formula & space group & case & functional & remark & result \\
\hline
Al$_3$InAs$_4$ & P$\bar{4}$3m & uniaxial strain ε = +1% along [110] & PBE & - & atomic volume 25 Å³/atom \\
InBSb2 & P3m1 & - & revPBE & - & lowest zone-center optical phonon frequency (negative if imaginary) 36.68 cm-1 \\
H$_2$CdO$_2$ & - & freestanding sheet, biaxial in-plane strain ε = -1% & HSE06@PBE & - & electron affinity (EA) 1.8 eV \\
Sr$_2$NbZrO$_6$ & P4/mmm & - & MACE-MPA-0 (machine-learned potential) & - & E$_f$ -3.1 eV/atom \\
Rb$_2$SnBr$_4$Cl$_2$ & I4/mmm & - & AM05 & - & E$_f$ -1.4 eV/atom \\
AlHf$_2$NbO$_8$ & I$\bar{4}$ & - & TPSS & - & computed minimum direct band gap 3.335 eV \\
CrAl3O6 & R3 & at 3 GPa & HSE06 & - & computed band gap E$_g$ 5.4 eV \\
LuScSi2O7 & C2 & +1.5% biaxial strain in the (001) plane & PBEsol & doubtful & effective mass of electrons 0.99 mₑ \\